TaRhS4, free-standing 2D crystal
functional: PBEsol
electron affinity (EA): 5.46 eV

Sn2SeTe, free-standing 2D crystal
functional: PBE
remark: doubtful: the k-points may have missed a band edge, or a crossing of bands
electron affinity (EA): 3.40 eV

HSnPO3, free-standing 2D crystal
functional: SCAN
electron affinity (EA): 1.87 eV

GeTaVS6, free-standing 2D crystal
functional: SCAN
electron affinity (EA): 5.41 eV

PbSe, free-standing 2D crystal
functional: PBEsol
electron affinity (EA): 3.27 eV

MoS2, free-standing 2D crystal
functional: HSE06@PBE
electron affinity (EA): 3.71 eV

GeSSe, sheet
functional: revPBE
electron affinity (EA): 5.70 eV

HfZrTiS6, free-standing 2D crystal
functional: PBEsol
electron affinity (EA): 5.54 eV

Bi4Te3Se3, sheet, +1.5% biaxial strain in its plane
functional: r2SCAN+D3(BJ)
electron affinity (EA): 4.94 eV

SnO, sheet
functional: PBEsol
electron affinity (EA): 2.52 eV

GeSb2S2Te2, free-standing 2D crystal, +1.6% in-plane biaxial strain
functional: r2SCAN
remark: doubtful
electron affinity (EA): 5.65 eV

BiSbSe2Te, free-standing 2D crystal, -2% in-plane biaxial strain
functional: r2SCAN
electron affinity (EA): 4.44 eV

Sn3PbS2Se2, free-standing 2D crystal, +0.75% in-plane biaxial strain
functional: optB88-vdW
remark: doubtful
electron affinity (EA): 3.33 eV

PtSe2, free-standing 2D crystal, in-plane uniaxial ε = +1%, ⊥ shortest lattice translation, other dimensions kept constant
functional: HSEsol
electron affinity (EA): 4.33 eV

Ti2Se3S3, free-standing 2D crystal
functional: PBE+SOC
remark: doubtful
electron affinity (EA): 5.14 eV

PtS2, sheet, +4.8% biaxial strain in its plane
functional: HSE06@PBE
electron affinity (EA): 4.70 eV